DFT results

| crystal | space group | system | functional | remark | calculated band gap [eV] | lab value |
|---|---|---|---|---|---|---|
| rhombohedral ScBiO3 | R3c | - | HSE06 | - | 4.2 | - |
| NaCl-type BaS | - | - | HSE06@PBE | - | 3.1 | band gap = 3.81 eV (NaCl type, single crystal, 2 K, indirect, X conduction band to Γ valence band) |
| orthorhombic GeSi2N4 | Imma | - | GFN1-xTB (tight binding) | - | 1.3 | - |
| B20 CoSi | - | (001)-plane biaxial strain: -3%, cell clamped out of plane | PBEsol0 | doubtful: the step to a band edge, which was taken from another method's bands, may not hold here | 0.9 | - |
| Li3PS4 | I-42m | -2% uniaxial strain along [110] | RPBE+D3 | - | 2.9 | - |
| tetragonal In6AlN7 | I-4m2 | - | r2SCAN+D3(BJ) | - | 0.3 | - |
| Ba2ScGaO4F2 | I4/mmm | +1% biaxial strain in the (110) plane | LDA | - | 3.4 | - |
| orthorhombic Ag2Se | P212121 | - | revTPSS | - | 0.0 | band gap = 0.07 eV (approximate) |
| orthorhombic CsPbBr3 | Pnma | +1.2% (001) biaxial strain | PBE0 | - | 4.4 | - |
| orthorhombic CuGe2N3 | Cmc21 | (001)-plane biaxial strain: -2.4%, cell clamped out of plane | revPBE+D3(BJ) | - | 0.0 | - |
| orthorhombic RbNaLi2Cl6 | Pmm2 | pressurized to 1.5 GPa | PBE+D3 | doubtful: it relaxed to a cell whose proportions differ from the given one's by over 8% | 0.0 | - |
| monoclinic AuIn3Sn4 | C2/m | - | PBE | - | 0.0 | - |
| trigonal GeSi5 | P3m1 | pressurized to 1 GPa | PBE | - | 0.5 | - |
| Ga4Te3Se | P3m1 | - | PBE0@PBE | - | 1.4 | - |
| SiBr3 | C2/m | - | HSE06 | - | 5.1 | - |
| trigonal MgZn2Te3 | P3m1 | - | PBE0 | - | 2.8 | - |
| t-HfO2 | - | - | GW (G0W0 from LDA) | - | 6.5 | HfO2 (phase not stated): band gap = 5.8 eV (approximate value) |
| orthorhombic Ag2AuSn | Pmm2 | in the Ag2CuSn lattice | RPBE | - | 0.0 | - |
| rhombohedral In6GaN7 | R3m | - | PBEsol | - | 0.0 | - |
| orthorhombic CsRbPdBr5F | Imm2 | - | HSE06@PBE | - | 1.6 | - |
| tetragonal Sn2ZrTiO6 | P4mm | - | RPBE | - | 1.6 | - |
| tetragonal Ba2PbHfO6 | P4/mmm | - | HSE06 | - | 2.9 | - |
| orthorhombic RbNb2O5 | Cmmm | (001)-plane biaxial strain: -2.25%, cell clamped out of plane | PBEsol | - | 0.0 | - |
| monoclinic Nb3W3C5 | Cm | +0.8% [100] uniaxial strain | PW91 | - | 0.0 | - |